Computed values

Calculations on the (110) surface of TmVO4 (I41/amd) (7.5 Å film) with PBEsol yield a work function of 6.84 eV.
With r2SCAN, we obtain for the Sc2Ge (001) surface (P4/nmm) (film thickness 7.4 Å) a work function of 3.14 eV.